Calculated properties

crystal & symmetry & system & method & remark & surface energy per unit area [J m-2] \\
\hline
hexagonal MgPbSSe (11$\bar{2}$0) & P$\bar{6}$m2 & 8.0 Å slab & HSE06 & - & 0.19 \\
orthorhombic Ta$_4$Ga$_2$N (010) & Pbam & 14.7 Å slab & HSEsol+SOC & doubtful: it includes the strain energy of another functional's geometry & 3.14 \\
trigonal ordered Hf$_{0.5}$Ti$_{1.5}$CAs (11$\bar{2}$0) & P3m1 & 4.8 Å slab & r²SCAN+SOC & doubtful: it includes the strain energy of another functional's geometry & 2.13 \\
Y3Cu2Al & P4/mmm & (110) surface, 9.7 Å film & SevenNet-0 (machine-learned potential) & - & 0.83 \\